| formula | symmetry | functional | density of states at the Fermi level [per eV per atom] |
|---|---|---|---|
| Zr2NbGe6 | C222 | DFT-r2SCAN | 0.29 |
| Mg3Rh3Si8 | F-43m | DFT-r2SCAN | 0.39 |
| Y4RuSn | C2/c | DFT-r2SCAN | 0.76 |
| Ba2AlTe3O12 | R-3m | DFT-r2SCAN | 0.12 |
| Li2TiIr2ZnGa2 | P-4m2 | DFT-r2SCAN | 0.51 |
| ScRh3Al2 | P4/mmm | DFT-r2SCAN | 0.27 |
| MgPd3Au12 | P4/mmm | DFT-r2SCAN | 0.32 |
| La8PtSe4S3 | R-3m | r2SCAN+rVV10 | 0.52 |
| Ag3PdCl8 | R-3m | r2SCAN+rVV10 | 0.62 |
| Ba2In3Sn4 | Cmce | DFT-r2SCAN | 0.42 |
| BiMnIrO6 | P42nm | r2SCAN+U | 0.13 |
| Sc2AgAuSn2 | Pm | DFT-r2SCAN | 0.054 |
| CoNi8 | I4/mmm | DFT-r2SCAN | 0.82 |
| Sn6PSe3S2 | C2/m | r2SCAN+rVV10 | 0.27 |
| Zr5Zn4In | P4/mmm | DFT-r2SCAN | 0.41 |
| NiCu4Zn3 | C2/m | DFT-r2SCAN | 0.31 |
| Sr3Cd8Ge4 | I4/mmm | DFT-r2SCAN | 0.22 |
| EuY3S6 | P21/m | DFT-r2SCAN | 0.54 |
| Ba2Mg9Al3 | C2/c | DFT-r2SCAN | 0.33 |
| Ba3Ni7B2 | R-3m | DFT-r2SCAN | 0.39 |
| Sr3Ir4Zn4 | I-43m | DFT-r2SCAN | 0.071 |
| CaMg2Ru | Cmcm | DFT-r2SCAN | 0.44 |
| Ti4TaAl3 | P4/mmm | DFT-r2SCAN | 0.67 |
| VCrRuSi | F-43m | DFT-r2SCAN | 0.43 |